Calculated properties

Task: estimate the r2SCAN ΔSCF on r2SCAN+rVV10 geometries result for a surface In atom (bonded to 3 As, and to N of the adsorbate; 0.4 Å below the adsorbate-free surface's top heavy atom) beside intact adsorbed SiMe3(NMe2) on bare In0.5Ga0.5As(110) (coverage 0.69 per nm²) (remark: its lab check passed, but had no case like this; the alloy is an ordered stand-in; its calibration, in a metal, may not carry over).
Answer: binding energy E_b of the indium 3d5/2 level with respect to the vacuum level of the surface without adsorbates (calibrated to one measured line) 449.14 eV

Task: estimate the harmonic transition-state theory on r2SCAN+rVV10//rev-vdW-DF2 result for CH3CH2OH* → CH2CH2OH* + H* on Ir(111) precovered with 7.8 CO/nm² (1.03 nm² cell) (remark: the same calculation in rev-vdW-DF2 missed its lab check on clean surfaces' barriers; the barrier may be too high, as the path starts above the reactants' lowest state; the layer rearranges into a higher form than its reference, and a lower one may exist).
Answer: log10 of the reactive sticking probability at 300 °C, assuming no blocking by the layer -7.5

Q: What does r2SCAN + harmonic transition-state theory give for interstitial iodine (I_i) diffusion in CoSi (space group P213, no. 198) (at rest I takes a site of Si and pushes that atom out, under 1 bar of I2, as if the solution stayed dilute and no compound formed) (remark: not checked against measurements; the small cell strains the interstitial, raising its energy; the small cell strains the saddle, raising its energy; one saddle of the network is mostly a move of host atoms, with an assumed prefactor)?
A: The log₁₀ of the permeability Φ (atoms m⁻¹ s⁻¹) at 100 °C is -186.6, the log₁₀ of the permeability Φ (atoms m⁻¹ s⁻¹) at 400 °C is -96.3 and the log₁₀ of the permeability Φ (atoms m⁻¹ s⁻¹) at 800 °C is -54.3.

Q: What does DD-PBE0 on HSE06 geometries give for Os on Hf's site in monoclinic HfO2 (space group P21/c) (charge +3, spin 1/2, about C1 symmetry)?
A: The combined contribution of all hafnium atoms to the net spin magnetisation is 0.01 electrons, the combined contribution of all oxygen atoms to the net spin magnetisation is 0.33 electrons and the combined contribution of all osmium atoms to the net spin magnetisation is 0.66 electrons.

Task: estimate the GGA-PBEsol result for the band of the Si-O stretch of OH bonded to Si (one mode per cell) at the reacting site after the step O-H* + SiMe3(NMe2) → O-SiMe3* + HNMe2 on β-Si3N4(0001) with 6.0 OH/nm² and 6.0 NH/nm² (1.5 nm² cell) (remark: not checked against measurements; the product may have lower forms; rough, from few k-points).
Answer: sum of the two in-plane components of the infrared intensity per cell 210 km/mol

Task: estimate the r²SCAN result for a Ga atom (with a share of the trapped electrons; neighbours O at 1.92, 1.93 and 1.94 Å; nearest metal Zn at 2.49 Å; 1.62 Å from the defect) at an O vacancy holding one H (charge -1; as H on metal; the missing O was bonded to 1 Ga and 2 Zn; nearest metals Ga at 1.6 Å, Zn at 1.7 Å, Zn at 2.3 Å, Zn at 3.1 Å and Zn at 3.2 Å) in non-crystalline In–Ga–Zn oxide with [In]:[Ga]:[Zn] = 1:1:4 (remark: not checked against measurements; a learned potential made the glass; metals trap two of the electrons, and in HSE06 such forms are almost never as stable as charge +1; without the cell's charged background, about 0.2 eV higher per unit of positive charge; with the core hole its sign may differ).
Answer: initial-state ΔBE(Ga 1s) vs. the Ga mean in the defect-free film 0.10 eV and initial-state Ga 1s core-level binding energy shift relative to the same atom in the defect-free structure -0.06 eV

Q: What does r2SCAN+rVV10//rev-vdW-DF2 give for the gas-to-solid reaction forming one TiSi2(s) from TiF4(g) and 12 SiH2I2(g), with 6 SiI4(g), 4 SiH3F(g) and 6 H2(g) as by-products (remark: this method missed its lab check, putting depositions too far uphill)?
A: The ΔE_elec of reaction is -0.39 eV, the Gibbs free energy of reaction at 200 °C and 1 bar partial pressure of each gas is -1.03 eV, the Gibbs free energy of reaction at 300 °C and 1 bar partial pressure of each gas is -1.14 eV and the Gibbs free energy of reaction at 400 °C and 1 bar partial pressure of each gas is -1.26 eV.

Task: estimate the harmonic transition-state theory on optB88-vdW//rev-vdW-DF2 result for the reaction Ru(C2H5)Cp(CO)2* + O* → Ru(C2H5)Cp(CO)* + CO2* on Ru(0001) precovered with 7.5 O per nm² (1.59 nm² cell) (remark: the same calculation in rev-vdW-DF2 missed its lab check on clean surfaces' barriers; an adsorbed state may be short-lived; the barrier may be far too high, as the path may not begin at the reactant's lowest pose; the barrier may be too low, as DFT didn't follow the whole path; may be too fast, as any rise to the separated fragments isn't counted).
Answer: base-10 logarithm of the per-site forward rate constant in s⁻¹ at 200 °C and unit coverages -7.2, base-10 logarithm of the per-site forward rate constant in s⁻¹ at 300 °C and unit coverages -3.7 and base-10 logarithm of the per-site forward rate constant in s⁻¹ at 400 °C and unit coverages -1.2

Q: What does PBEsol on r2SCAN+rVV10 geometries give for an unsupported 6-cation-layer (010) slab cleaved from ferroelectric o-ZrO2 (Pca21) (polar axis c, 2×1 cell, bare, doped with 1 Ge for Zr per 54 Å² cell, dopants in the middle layers) (remark: not checked against measurements)?
A: The solution energy (rutile GeO2 consumed, monoclinic ZrO2 formed) is 0.248 eV per Ge and the magnitude of the change in the vacuum-level step ΔE_vac due to doping is 0.18 eV.

Task: estimate the PBEsol ΔSCF on r2SCAN+rVV10 geometries result for a C atom (in C9H17N2Zr; bonded to 3 H and N; one of 4 alike) of the adsorbed product of the step Ge-H* + ZrCp(NMe2)3 → Ge-Zr(C5H5)(NMe2)2* + HNMe2 on Ge(100)-(2×1), with one H on each dimer atom (coverage 0.78 per nm²) (remark: its lab check passed, but had no case like this; the product may have lower forms).
Answer: binding energy E_b of the carbon 1s level with respect to the vacuum level of the surface without adsorbates (calibrated to one measured line) 290.44 eV

Q: What does r2SCAN+rVV10 on rescaled rev-vdW-DF2 geometries give for Ag on one N site 2.1 Å below the TiN(100) surface (remark: the same calculation in rev-vdW-DF2 missed its lab check on pure metals)?
A: The Ag-for-N substitution energy vs. solid Ag (Ag source) and NH3(g) less 3/2 H2 (N sink) is 8.38 eV and the energy change on moving the impurity to this site from an equivalent site 4.3 Å below the surface is -0.21 eV.

Task: estimate the r2SCAN+rVV10 result for the ligand transfer F* + TiCl4 → Cl* + TiFCl3, which hands Cl to a top Y atom (originally bonded to 3 O and 3 F) on fluorinated bixbyite Y2O3(111), with 3.1 F per nm² (1.94 nm² cell) (remark: this method missed its lab check on barriers; the products lie above the transition state; the reagent may bind far more strongly at the surface's O; the saddle covers only part of the step).
Answer: E_a from the adsorbed state 1.09 eV

Q: What does PBEsol on rescaled r2SCAN geometries give for helium at an interstitial site in RhAl (space group Pm-3m, no. 221) (another low site, He next to 1 Al, 1.05 Å from the nearest ideal Al site) (remark: not checked against measurements)?
A: The ZPE-uncorrected site energy measured from the r2SCAN-preferred helium site (coordination of 1 Al and 1 Rh) is 0.03 eV.

Task: estimate the ωB97M-V/SMD//B3LYP-D4 result for aqueous germanium–hydrogen bond oxidation in the Ge(SiH3)3–H cluster model of SiGe with H2SO5 as the oxidant (3 further explicit waters, etchant at 1 mol/L, its parts already together, one-step oxidation) (remark: this method missed its lab check; the change with temperature is unreliable; B3LYP-D4 and ωB97M-V disagree, so the saddle may be misplaced; probably too high, as this functional overestimates saddles with a long O-O bond; ωB97M-V's barriers for Ge and SiGe are far above those from measured etch rates).
Answer: largest free energy barrier at 80 °C measured from the reactants or any preceding minimum 134.8 kJ/mol, log10 of the Eyring rate constant per bond (s⁻¹) at 80 °C and 1 M preassociated etchant -7.1, largest free energy barrier at 130 °C measured from the reactants or any preceding minimum 143.1 kJ/mol and log10 of the Eyring rate constant per bond (s⁻¹) at 130 °C and 1 M preassociated etchant -5.6

Task: estimate the r²SCAN result for BAs (space group F-43m) (in compression along [110], other stresses relaxed).
Answer: true stress in compression at 22% strain 57.6 GPa

Q: What does PBEsol on HSE06 geometries give for a silicon dopant on an arsenic site complexed with a silicon dopant on an arsenic site in ZB GaAs (charge -1, spin 1/2, about C2v symmetry) (remark: probably depends on the cell's size)?
A: The combined contribution of all arsenic atoms to the net spin magnetisation is 0.57 electrons, the combined contribution of all gallium atoms to the net spin magnetisation is 0.24 electrons and the combined contribution of all silicon atoms to the net spin magnetisation is 0.19 electrons.

Q: What does GGA-PBEsol give for copper diffusion along the CSL heterointerface of Rh(111) and Al-terminated α-phase Al2O3(0001) (matched at 3:1 surface cells, rotated by 30°, Al2O3 strained by -2.2% and -2.2%) (remark: the same calculation in r2SCAN missed its lab check; an idealized interface; the cell's two interfaces act on each other across the thin layer)?
A: The migration barrier of the Cu_Rh–V_Rh complex in the [-101] direction is 1.60 eV, the migration barrier of the Cu_Rh–V_Rh complex in the [1-21] direction is 1.60 eV, the E_m^[-101] (Cu interstitial/interstitialcy) is 1.32 eV and the E_m^[1-21] (Cu interstitial/interstitialcy) is 1.32 eV.

Task: estimate the harmonic transition-state theory on optB88-vdW//rev-vdW-DF2 result for the reaction CF3C(O)2CHC(CF3)O* → hfac* + O* on Rh(100) (hfac: hexafluoroacetylacetonate) (remark: the same calculation in rev-vdW-DF2 missed its lab check on barriers; the barrier may be too low, as DFT didn't follow the whole path).
Answer: log₁₀ of the forward rate constant k_f (s⁻¹) at 200 °C 9.3, log₁₀ of the forward rate constant k_f (s⁻¹) at 300 °C 10.0, log₁₀ of the forward rate constant k_f (s⁻¹) at 400 °C 10.5 and 300 °C reverse rate constant per site at unit coverages, log10(k/s⁻¹) 2.8

Q: What does r2SCAN+rVV10 give for the reaction NH3(g) → NH2* + H* (dissociative adsorption; NH2 goes to the In atom and H to the P atom) at the two atoms of one dimer (bare In and bare P) on clean mixed-dimer 2×4 reconstruction of InP(001) (2.77 nm² cell) (remark: its k-points omit Γ, so the gap may be too wide)?
A: The theoretical thin-slab band gap including surface states before the reaction is 1.37 eV, the theoretical band gap E_g of the thin slab with surface states at the transition-state geometry is 1.36 eV and the theoretical thin-slab E_g including surface states in the adsorbed-product state is 1.34 eV.

Q: What does r²SCAN give for polar Pca2₁ ZrO2 containing Be on 3.12% of cation sites together with compensating O-site vacancies on 1.56% of O sites ((111) film at 0% biaxial strain, one quasi-random Zr31BeO63 cell, uniform polarization reversal with oxygen crossing the cation planes, through Pbcm) (remark: not checked against measurements)?
A: The activation barrier for ferroelectric switching is 156.3 meV per formula unit, the ΔE(reversed − initial), same dopant site occupancy is 14.2 meV per formula unit and the P_sp (half the switching charge along c) is 71.8 μC cm⁻².

Task: estimate the r2SCAN+rVV10 result for polar Pca2₁ Hf0.5Zr0.5O2 containing Mg on 6.25% of cation sites together with compensating O-site vacancies on 3.12% of O sites ((001) film at +2% biaxial strain, one quasi-random Hf15Zr15Mg2O62 cell, uniform polarization reversal with the polar and spacer layers swapping roles) (remark: not checked against measurements).
Answer: activation barrier for ferroelectric switching 34.5 meV per formula unit, ΔE(reversed − initial), same dopant site occupancy 26.1 meV per formula unit and P_sp (half the switching charge along c) 40.2 μC cm⁻²

Q: What does r2SCAN with semicore states give for an O atom (bonded to 4 In at 2.10 to 2.44 Å) in amorphous ternary oxide containing indium and gallium in a mole ratio of 3 to 1 (defect-free, quenched sample 7) (remark: such values missed their lab check; a learned potential made the glass)?
A: The oxygen-17 quadrupolar coupling C_Q is 2.85 MHz.

Task: estimate the rev-vdW-DF2 result for BH3 on a distorted clean cubic TaN(100) surface (coverage 0.65 per nm², intact) (remark: the same calculation in r2SCAN+rVV10 missed its lab check; the thin slab distorts; counts from the monomer, though the vapour can be largely dimers; the surface is metastable, as it has a lower form).
Answer: adsorption energy (negative if bound) -2.56 eV

Q: What does r²SCAN give for a Ga atom (bonded to 4 O; 3.99 Å from the defect) at an O vacancy holding one H (charge -1; as H on metal; the missing O was bonded to 1 Ga and 3 Zn; nearest metals Ga at 1.7 Å, Zn at 1.8 Å, Zn at 2.3 Å, Zn at 2.6 Å and Zn at 3.1 Å) in amorphous ternary oxide containing gallium and zinc in a mole ratio of 1 to 5 (remark: not checked against measurements; a learned potential made the glass; it may ionize in a larger cell; metals trap two of the electrons, and in HSE06 such forms are almost never as stable as charge +1; without the cell's charged background, about 0.2 eV higher per unit of positive charge; with the core hole its sign may differ)?
A: The initial-state ΔBE(Ga 1s) vs. the Ga mean in the defect-free film is 0.01 eV and the initial-state Ga 1s core-level binding energy shift relative to the same atom in the defect-free structure is 0.03 eV.

Q: What does r²SCAN give for a Ga atom (bonded to 4 O; 3.97 Å from the defect) at interstitial H (charge -1; as H on metal; nearest metals Zn at 1.6 Å, Zn at 1.8 Å, In at 2.6 Å, Ga at 3.1 Å and Ga at 3.4 Å) in non-crystalline In–Ga–Zn oxide with [In]:[Ga]:[Zn] = 2:3:1 (remark: not checked against measurements; a learned potential made the glass; usually not the lowest form at this charge; includes a lasting rearrangement of the glass; without the cell's charged background, about 0.2 eV higher per unit of positive charge; with the core hole its sign may differ)?
A: The initial-state ΔBE(Ga 1s) vs. the Ga mean in the defect-free film is 0.27 eV and the initial-state Ga 1s core-level binding energy shift relative to the same atom in the defect-free structure is 0.00 eV.

Task: estimate the HISS result for interstitial oxygen near the interface between amorphous Al2O3 and bixbyite In2O3(001) (5.0 Å into the amorphous Al2O3 from interface 1, bonded to 2 Al + 1 O at charge 0, bonded to 3 Al at charge -2, Fermi level at the VBM of bixbyite In2O3, against O2 molecules) (remark: one site in one model; its depth differs with its charge; not checked against measurements).
Answer: E_form(q = -1) 4.10 eV and E_form(q = -2) 6.21 eV

Q: What does LAK on r2SCAN geometries give for an O atom (bonded to 1 In and 3 Zn; 3.67 Å from the defect) at an O vacancy (charge +2; the missing O was bonded to 2 Ga and 2 Zn; nearest metals Ga at 2.1 Å, Zn at 2.2 Å, Zn at 2.3 Å, Ga at 2.4 Å and In at 3.4 Å) in a-InGaZnO4 cooled at a rate of 3 × 10¹² K/s (remark: such values missed their lab check; a learned potential made the glass)?
A: The oxygen-17 quadrupolar coupling C_Q is 1.02 MHz.

Task: estimate the r²SCAN result for tungsten at an interstitial site in normal spinel MgAl2O4 (remark: the spin is unsure; a lower state may be missing).
Answer: no. of unpaired e⁻ (charge +4) 2, no. of unpaired e⁻ (charge +3) 3, no. of unpaired e⁻ (charge +2) 2, no. of unpaired e⁻ (charge +1) 1, no. of unpaired e⁻ (charge 0) 0.0 and no. of unpaired e⁻ (charge -1) 1

Q: What does ωB97M-V/SMD//B3LYP-D4 give for TS-1 of the aqueous Si–N bond cleavage of Si(NHSiH3)(OH)2–NHSiH3 (cluster representing Si3N4) by HF2⁻ with NH4⁺ (3 further explicit waters, etchant at 1 mol/L, its parts already together, associative path; at this point: Si-F forms)?
A: The WBI of the Si–N bond to the leaving group is 0.75, the net atomic charge of the silicon centre from intrinsic atomic orbitals is 1.82 e, the IAO charge q(N) of the leaving atom is -1.19 e and the Si-F WBO (bond being formed) is 0.17.

Task: estimate the r2SCAN+rVV10//rev-vdW-DF2 result for N2H4* → 2 NH2* on Cp-precovered Mo(321) (2.4 Cp/nm²) (1.67 nm² cell) (remark: the same calculation in rev-vdW-DF2 missed its lab check on clean surfaces' barriers; the layer rearranges into a lower form than its reference; the layer has a lower arrangement that the search missed).
Answer: reverse activation barrier from the separately adsorbed products 3.94 eV

Q: What does HSE06 ΔSCF give for an O atom (bonded to 3 Al at 1.81 to 1.87 Å; 2.6 Å from the defect's centre; 1.5 Å into the amorphous Al2O3 from the interface) at an O vacancy with added F (charge +1; 1.0 Å into the amorphous InGaZn4O7 from the interface) in a stack of a-Al2O3-coated a-InGaZn4O7 (remark: atoms' shifts narrowly missed their lab check; one small model of the interface; includes a wider rearrangement of the stack)?
A: The E_B(O 1s, with defect) − E_B(O 1s, same atom without defect) is 1.19 eV.

Task: estimate the r2SCAN on HSE06 geometries result for a vacancy on the nitrogen sublattice complexed with a magnesium dopant on an aluminum site in wurtzite AlN (space group P63mc, no. 186) (charge +1, spin 1/2, about Cs symmetry, nucleus: Al with 3 N at 1.82 to 1.83 Å, 3.6 Å from the atom with the most spin) (remark: the isotropic part lacks core polarization).
Answer: isotropic hyperfine parameter a for ²⁷Al -4.02 MHz and axial part b of the aluminum-27 hyperfine interaction (A∥ = A_iso + 2b) 4.03 MHz